## a free-standing (010) film of 6 cation layers cut from polar orthorhombic (Pmn21) HfO2, indexed on a 3.4 × 5.1 × 3.8 Å cell, bare
r2SCAN+rVV10 results
remark: not checked against measurements; the k-mesh can miss a band edge
electron affinity (from the bulk band edge, mean of both faces): 3.65 eV

## a free-standing (110) film of 8 cation layers cut from monoclinic (P21/c) ZrO2, at +3% biaxial strain, bare
r2SCAN+rVV10 results
remark: not checked against measurements; the k-mesh can miss a band edge
electron affinity (from the bulk band edge, mean of both faces): 1.91 eV

## freestanding (101)-oriented tetragonal Hf0.5Zr0.5O2 (P42/nmc) thin film with a thickness of 5 cation layers, Miller indices referred to a 3.6 × 3.6 × 5.2 Å cell, alternating Hf and Zr planes, 5 H2O adsorbed per 45 Å² cell on each surface
r2SCAN+rVV10 results
remark: not checked against measurements; some molecules are loosely bound and turn easily; sensitive to the arrangement of H; the k-mesh can miss a band edge
electron affinity (from the bulk band edge, face with the higher vacuum level): 1.44 eV
electron affinity (from the bulk band edge, face with the lower vacuum level): 0.55 eV